Calculated properties

At the rev-vdW-DF2 level, Hf adatom on a freestanding InSe monolayer (remark: the same atoms are lower as another defect; such values missed their lab check) shows a (1+/0) donor level above the valence band of 0.35 eV, a (1+/0) donor level below the conduction band of 1.11 eV and a position of the +1/0 defect transition level relative to E_vac of -5.80 eV.
According to r2SCAN, polar orthorhombic Hf0.5Zr0.5O2 with Ce substituting for 12.5% of the cations (ε_biax = +2%, (001) film, one Hf14Zr14Ce4O64 SQS, monodomain, axes: 1 long, 3 along P (P = 0 in fluorite)) (remark: not checked against measurements) has an elastic stiffness constant C11 of 182 GPa, an elastic stiffness constant C22 of 349 GPa, an elastic stiffness constant C33 of 340 GPa, an elastic stiffness constant C23 of 110 GPa, an elastic stiffness constant C13 of 53 GPa and an elastic stiffness constant C12 of 55 GPa.
At the r²SCAN+rVV10 level, H2O adsorbate on a clean TiO2(001) substrate (anatase phase) (coverage 0.78 per nm², reacted: split into OH (on Ti) and H (on O), 1 O-H bond opened) (remark: the real surface's reconstruction is left out) shows a Bader net charge of the original adsorbate of 0.08 e and an adsorption-induced vacuum level shift of 0.04 eV.
At the rev-vdW-DF2 level, the surface reaction CHNH2(a) → CHNH(a) + H(a) on the Si termination of TiSi(210) (unit cell axes b < c < a) shows a dTS(N-H), breaking bond of 1.48 Å, a ν‡ (magnitude of the imaginary frequency, fixed slab) of 1153 1/cm, a q_Bader(ads) at the TS of -1.34 e and a zero-point energy correction to the forward activation energy of -0.21 eV.
At the r2SCAN level, MgAg2Zn (space group Fm-3m) (remark: not checked against measurements) shows a Zn p-orbital share of the PDOS at EF of 17 %.
According to r²SCAN+rVV10, a restructured, fluorinated β-Ga2O3(010) surface bearing terminal and bridging fluorine, after uptake of 5.8 HF molecules per nm² (cell area 1.37 nm²) (remark: a rebuilt layer, which a real surface needn't reach; from a provisional projection) has a mean ICOHP of the intact back bonds to F before the modification (lifted surface Ga bonded to 2 F of the added atoms) of -4.04 eV and a mean ICOHP of the intact back bonds to F after the modification (lifted surface Ga bonded to 2 F of the added atoms) of -4.39 eV.
At the r²SCAN+rVV10 level, the reaction Cu* + HCOOH(g) → Cu(HCOO)* + H* (on O) at a top Cu atom (originally bonded to 3 O) on unpassivated CuO(111) surface (cell area 1.39 nm²) (remark: not checked against measurements; r2SCAN+rVV10 distorts this crystal's cell) shows a reaction energy of the ligand's uptake of -2.24 eV.
According to DD-RSH-CAM, a W interstitial (W_i) in hexagonal La2O3 (remark: a lower state may be missing; a further charge may be stable; this method missed its lab check) has a highest stable defect charge state of 6 e and a minimum stable charge q_min of 0.00 e.
At the r2SCAN level, the N_O defect in a-In-Ga-Zn-O with a cation ratio of In:Ga:Zn = 1:2:1 (charge +1, as N bonded to an O, with O bonded to In at 2.17 Å, In at 2.18 Å, In at 2.59 Å, and N bonded to Ga at 1.94 Å, In at 2.12 Å, Zn at 2.28 Å) (remark: a learned potential made the glass) shows a bond length d(O-N) of 1.572 Å, a highest harmonic wavenumber of the defect with the host atoms frozen of 734 1/cm, a Bader charge on that O atom of -0.87 e and a Bader charge on that N atom of -0.93 e.
At the PBEsol level, Be-substituted m-phase HfO2 (P21/c) with a Be cation fraction of 3.12% and a compensating O-vacancy fraction of 1.56% (epitaxially strained to the (111) plane of the polar phase at 0% biaxial strain, in its own lowest-energy orientation, single Hf31BeO63 SQS) (remark: not checked against measurements; the monoclinic phase is strongly distorted) shows an εr^S (static, mean) of 24.0, an εr,⊥ (static, clamped), long axis ~55° and twofold axis ~55° to the film's normal, normal within its acute angle of 20.5, an ε∞ (mean) of 4.85, a minimum principal value of the static relative permittivity tensor at fixed strain of 15.8, an intermediate principal value of the clamped static dielectric tensor of 22.7 and a maximum principal value of the clamped static dielectric tensor (constant strain) of 33.4.
At the ωB97M-V//ωB97X-D3(BJ) level, the electron-induced fragmentation of gas-phase ReF into F⁺, a neutral rhenium atom and 2 outgoing electrons (remark: not checked against measurements; includes a large, rough spin-orbit shift; a ground state's spin is unsure) shows a thermochemical threshold at 0 K of 21.91 eV.
At the r²SCAN+rVV10//PBE0-D3(BJ) level, the gas-phase reaction CF3C(O)CCOH → CF3C(O)CCO + H (remark: not checked against measurements) shows a ΔH_298K of reaction of 255.6 kJ mol⁻¹.
At the one-shot HSE06 on r²SCAN+rVV10 orbitals and geometries level, a free-standing (001) film of 8 cation layers cut from polar orthorhombic (Pca21) HfO2 (polar axis c, bare, faces named by its polarization as cut) (remark: not checked against measurements; the film left that phase as it relaxed, and what it became depends on the search; the k-mesh can miss a band edge) shows a surface ionization energy at the positive end of the polarization of 8.19 eV, an ionisation potential at the negatively polarised face of 8.19 eV, an electron affinity (positive polarization face) of 2.75 eV, a P− surface electron affinity of 2.75 eV and a theoretical Eg (counting any surface states) of 5.4 eV.
According to HSE06, the C–vacancy complex (CSi–VN) in beta-N4Si3 (space group P63/m, No. 176) (q = 0, S = 1/2, 3-fold coordinated N site with a mean Si–N distance of 1.73 Å, approximate Cs symmetry) has an integrated spin density summed over all C sites of 0.62 electrons, an integrated spin density summed over all N sites of 0.25 electrons and an integrated spin density summed over all Si sites of 0.12 electrons.
At the RPBE//r²SCAN+rVV10 level, a bare Pd(110) surface (cell area 0.86 nm²) (remark: its electronic state is in doubt; r2SCAN+rVV10's magnetism here may be an artefact) shows a WF of 4.56 eV.
According to PBEsol ΔSCF on r²SCAN+rVV10 geometries, a C atom (in C8H10O2Ru; bonded to 3 C and Ru; one of 2 alike) of the adsorbed product of the step Ru(dmbd)(CO)3 → Ru(dmbd)(CO)2* + CO (dmbd = 2,3-dimethylbutadiene) on hydroxylated α-Al2O3(0001), with 15.3 bridging OH per nm² (coverage 0.73 per nm²) (remark: not checked against measurements; the product may have lower forms) has a core-level C 1s binding-energy shift (relative to C bonded to 3 C and Ru in gaseous Ru(dmbd)(CO)3) of -1.21 eV.
According to RPBE//r²SCAN+rVV10, the reaction Si2H6(g) → Si2H5* + H* (dissociative adsorption) at the two atoms of one dimer (bare Ge and bare Ge) on clean Ge-terminated Si(001)-(2×1) (surface supercell of 2.36 nm²) (remark: r2SCAN+rVV10 missed its lab check on barriers) has a ΔE‡ (from the adsorbed state) of 0.54 eV, a ΔE‡ measured from the infinitely separated reactants of 0.73 eV, a reverse activation barrier Ea(rev) of 1.52 eV and an effective energy barrier (largest climb from any state to any later state on the path) of 0.73 eV.
According to HSE06 on r²SCAN geometries, Si3Ge (P-4m2) with a substitutional Sb concentration of 7.5×10²⁰/cm³ (2.08% of Si lattice sites) (ordered alloy, periodic array of neutral dopants, site beside 2 Si and 2 Ge, at the undoped r2SCAN lattice, site symmetry mm2, no spin-orbit coupling) (remark: not checked against measurements; another form is close in energy, and other methods may prefer it; the sampled k-points may miss some valleys) has a penetration of the Fermi level into the conduction band of the impurity-free host with as many electrons in a uniform positive background of 0.409 eV.
At the r²SCAN-D4//PBE0-D3(BJ) level, the gas-phase reaction S(OEt)2 → SH(OEt) + MeCHO (remark: not checked against measurements) shows a HTS − H_reactants at 298 K, single step of 181.8 kJ mol⁻¹.
According to harmonic transition-state theory on optB88-vdW//rev-vdW-DF2, the elementary step Si3H8* + * → SiH3SiH2* + SiH3* on Si-terminated CoSi2(111) (remark: the same calculation in rev-vdW-DF2 missed its lab check on barriers; a bond is so stretched that an adsorbate may be little more than its pieces) has a log10(k_rev/s⁻¹) at 300 °C, per site at unit coverages of -6.7.
At the transition-state theory on optB88-vdW//r²SCAN+rVV10 level, the reaction Ru(C6H6)(chd) → Ru(C6H6)* + chd (Ru(C6H6)(chd) = (benzene)(1,3-cyclohexadiene)ruthenium) on Si(100)-(2×1):H with one H per dimer atom (at a gas pressure of 10 Pa, in a 1.18 nm² simulation cell) (remark: r2SCAN+rVV10 missed its lab check on sticking probabilities; a lower path may exist; from a constrained structure, not a true saddle; the adsorbed product is no minimum; the products lie above the transition state; with estimated vibrations) shows a lg(r_net / s⁻¹) per site, competing pathways excluded, T = 150 °C of -10.6, a lg(r_net / s⁻¹) per site, competing pathways excluded, T = 250 °C of -8.7, a lg(r_net / s⁻¹) per site, competing pathways excluded, T = 350 °C of -7.4 and a lg(r_net / s⁻¹) per site, competing pathways excluded, T = 450 °C of -6.4.
According to PBEsol, polar orthorhombic (Pca21) HfO2 with Nd on 6.25% of the cation sites and compensating vacancies on 1.56% of the O sites ((111) film at -2% biaxial strain, one quasi-random Hf30Nd2O63 cell, single domain, axis 1 the long one and 3 along the polarization as counted from fluorite) (remark: not checked against measurements) has a substrate-clamped piezoelectric constant d33,f in the out-of-plane direction of -3.87 pm/V.
According to harmonic transition-state theory on r²SCAN+rVV10//rev-vdW-DF2, the reaction CCHCHCCCO* → CCHCHCC* + CO* on Rh(211) (remark: the same calculation in rev-vdW-DF2 missed its lab check on barriers; the slab's lower magnetic state isn't used) has a log10 kf(200 °C) in s⁻¹ of 10.5, a log10 kf(300 °C) in s⁻¹ of 11.1, a log10 kf(400 °C) in s⁻¹ of 11.6 and a log10(k_rev/s⁻¹) at 300 °C, per site at unit coverages of -0.6.
According to r²SCAN + a Boltzmann size-effect model, γ-TiCu (space group P4/nmm) ((001) top surface, current along [100], single crystal with fully diffuse surfaces) (remark: not checked against measurements; its bulk resistivity comes from a calculation that missed its lab check) has an electrical resistivity at T = 295 K for a square cross-section interconnect line with 5 nm width of 34.1 μΩ cm, an electrical resistivity at T = 295 K for a square cross-section interconnect line with 10 nm width of 24.8 μΩ cm and an electrical resistivity at T = 295 K for a square cross-section interconnect line with 20 nm width of 20.2 μΩ cm.
According to PBEsol (partly with r²SCAN force constants) + T-matrix and Boltzmann transport, Hf on Be's site in wurtzite BeO (space group P63mc) (charge +2, no free-carrier scattering, 1e20 defects/cm³) (remark: the same calculation in r2SCAN missed its lab check on dopants that give free carriers; the defect's scattering is probably a little low; rough, as a distortion around the defect is nearly unstable) has a mean phonon-defect scattering rate τ⁻¹ at a frequency of 3 THz of 740 ns⁻¹, a mean phonon-defect scattering rate τ⁻¹ at a frequency of 4 THz of 210 ns⁻¹, a mean phonon-defect scattering rate τ⁻¹ at a frequency of 6 THz of 93 ns⁻¹, a mean phonon-defect scattering rate τ⁻¹ at a frequency of 8 THz of 96 ns⁻¹, a mean phonon-defect scattering rate τ⁻¹ at a frequency of 12 THz of 120 ns⁻¹ and a mean phonon-defect scattering rate τ⁻¹ at a frequency of 16 THz of 130 ns⁻¹.
According to scalar-relativistic r²SCAN, an isolated pair of neutral Fe and Cd atoms (lowest electronic state found) has a HOMO level at 1.3 Å separation of -3.79 eV, a HOMO level at 1.4 Å separation of -3.57 eV, a HOMO level at 1.5 Å separation of -3.85 eV, a HOMO level at 1.6 Å separation of -3.92 eV, a HOMO level at 1.8 Å separation of -4.06 eV and a HOMO level at 2 Å separation of -4.17 eV.
According to rev-vdW-DF2, BCl_ads → B_ads + Cl_ads on the (0001) surface of cobalt (remark: not checked against measurements) has a reaction energy with each species adsorbed separately of 0.21 eV.
According to ωB97X-D3(BJ), gaseous In(O)Me (name: methyloxoindium) has an In–O separation of 1.820 Å, an In–C separation of 2.091 Å and a C–In–O interatomic angle of 180 degrees.
According to PBEsol, an individual Al ad-atom on Al(111) whose topmost layer has one in four atoms replaced by Co (remark: not checked against measurements; the search for paths was incomplete; a lower route may have been missed; the adatom is partly embedded, or the surface buckles under it; probably depends on the cell's size; the clean slab's structure differs between functionals; the added element's arrangement is assumed) has a second-lowest directional hopping barrier for surface diffusion of 1.530 eV.
According to PBEsol, O on C's site in a stack of monoclinic HfO2(001) between TaC(001) electrodes (1.1 Å from the terminating plane of the electrode at interface 1, local bonding 1 Hf + 5 Ta, density per area 7.5×10¹³ cm⁻²) (remark: one site in one model; the defect moves or rebonds away from this site; includes another atom's leaving its site; includes a wider rearrangement of the stack; not checked against measurements) has a formation energy at the electrode's Fermi level (against O2 molecules and graphite) of -3.35 eV.
At the r2SCAN level, the Al–F complex (AlGa–FN) in wurtzite GaN (lowest-energy configuration for each charge state) (remark: not checked against measurements) shows a relaxation volume of the defect with charge 0 of 3.8 Å3, a dE_f/dε for biaxial strain in the (001) plane, tension positive, q = 0 of 26 meV/%, a strain derivative of the defect formation energy for uniaxial stress along [100] (tensile strain positive), charge state 0, minimum over defect orientations of -36 meV/% and a strain derivative of the defect formation energy for uniaxial stress along [100] (tensile strain positive), charge state 0, maximum over defect orientations of 87 meV/%.
According to HSE06, a Si atom (bonded to 1 H at 1.48 Å and 3 Si at 2.34 to 2.40 Å; 0.6 Å into the Si from the interface) in a stack of Si(001)–HfO2 interface (remark: one small model of the interface) has an IAO partial charge on Si in the ground state of 0.05 e.